Simulation summary

Task: estimate the GLLB-SC result for SiSeO in P31.
Answer: harmonic mean of the directional hole effective masses 1.034 m_e

Task: estimate the LDA result for C<sub>6</sub>H<sub>8</sub>B<sub>2</sub>Te<sub>4</sub> in P-1.
Answer: harmonic mean of the directional hole effective masses 1.529 m_e

Task: estimate the r2SCAN+rVV10 result for Mg2CdI6 in C2/m (remark: doubtful).
Answer: harmonic mean of the directional hole effective masses 0.767 m_e

Task: estimate the r2SCAN result for Hf<sub>2</sub>RuPdP<sub>2</sub> in I-42d.
Answer: harmonic mean of the directional hole effective masses 0.333 m_e

Q: What does LDA give for CO<sub>2</sub> in P4<sub>2</sub>/mnm (remark: doubtful)?
A: The harmonic mean of the directional hole effective masses is 2.825 m_e.

Q: What does LAK give for Tl<sub>2</sub>LiAlH<sub>6</sub> in Fm-3m?
A: The harmonic mean of the directional hole effective masses is 0.497 m_e and the median of the optical transition energies is 5.564 eV.

Q: What does HSE06 give for Ba3MgTa2O9 in P-3m1 (at 3 GPa) (remark: doubtful)?
A: The harmonic mean of the directional hole effective masses is 1.227 m_e.

Q: What does r2SCAN+D3(BJ)-ATM give for ordered Hf<sub>0.8</sub>Ti<sub>0.2</sub>S<sub>0.2</sub>Se<sub>1.8</sub> in P3m1?
A: The harmonic mean of the directional hole effective masses is 0.278 m_e.

Q: What does PBEsol give for SrBaHf2O6 in P4/mmm (remark: doubtful)?
A: The harmonic mean of the directional hole effective masses is 1.214 m_e.

Q: What does r2SCAN+D3(BJ) give for LuBiO<sub>4</sub> in I4<sub>1</sub>/a (remark: doubtful)?
A: The harmonic mean of the directional hole effective masses is 1.613 m_e.

Q: What does r2SCAN give for Cd2Ge2PAs3 in C2?
A: The harmonic mean of the directional hole effective masses is 0.067 m_e.

Q: What does r2SCAN+SOC give for LiLu<sub>2</sub>NbO<sub>6</sub> in P2<sub>1</sub>/c (remark: doubtful)?
A: The harmonic mean of the directional hole effective masses is 2.995 m_e.